DFT results

Crystal  Symmetry  Method  Formation energy [eV/atom]  measured
CuMgBeAlS4  P21  DFT-r2SCAN  -1.17  -
TiB  Cmmm  DFT-r2SCAN  -0.74  TiB (Pnma): formation enthalpy -160.25 kJ/mol (298 K)
HfMo$_{2}$O$_{8}$  C222  DFT-HSE06  -2.28  -
Hf$_{5}$In$_{2}$B$_{8}$  P$\bar{6}$m2  DFT-r2SCAN  -0.89  -
Li$_{2}$CO$_{3}$·H$_{2}$O  P2$_{1}$/c  HSE06+D3  -1.69  -
Hf$_{11}$Al$_{3}$B$_{16}$  P$\bar{6}$m2  DFT-r2SCAN  -0.93  -
Fe$_{2}$O$_{3}$  Pbcn  DFT-HSE06  -1.69  Fe2O3 (α, R-3c): formation enthalpy -824.2 kJ/mol (298 K)
Zn$_{2}$Ga$_{4}$Se$_{5}$S$_{3}$  Cm  DFT-r2SCAN  -0.80  -
V$_{5}$WO$_{12}$  Cmmm  DFT-r2SCAN  -2.61  -
alpha-Li$_{2}$O  -  DFT-r2SCAN  -1.98  formation enthalpy -2.061 eV/atom (anti-fluorite, 298 K)
Mg$_{3}$Hf$_{4}$ZrN$_{8}$  P$\bar{4}$m2  revTPSS  -1.61  -
Ba3ScNbO6Br  P4/nmm  r2SCAN+rVV10  -3.21  -
Nb$_{2}$C  P$\bar{3}$m1  r2SCAN+rVV10  -0.59  Nb2C (phase not stated): formation enthalpy -195 kJ/mol (298 K)
Y$_{3}$AlC$_{3}$  P6$_{3}$/m  r2SCAN+rVV10  -0.45  -
TiW$_{10}$Mo$_{3}$S  P4/nmm  DFT-r2SCAN  -0.19  -
Sn$_{2}$Nb$_{3}$O$_{9}$  I23  DFT-r2SCAN  -2.33  -
elpasolite Cs$_{2}$NaLaI$_{6}$  -  DFT-HSE06  -1.67  -
MgAl2GeSb4  I-42m  r2SCAN+rVV10  -0.17  -
Ru$_{3}$SeS$_{5}$  Pmn2$_{1}$  DFT-r2SCAN  -0.63  -
Li3Zr6O2  P-3m1  DFT-r2SCAN  -1.00  -
Y$_{3}$In$_{2}$  P4/mbm  DFT-r2SCAN  -0.54  -
InMo3Te3  P63/m  DFT-r2SCAN  -0.30  -
Lu$_{16}$NiTi$_{15}$O$_{56}$  R$\bar{3}$m  DFT-r2SCAN  -3.51  -
Co$_{4}$(TeO$_{6}$)(TeO$_{3}$)  P$\bar{3}$  r2SCAN+U+rVV10  -1.25  -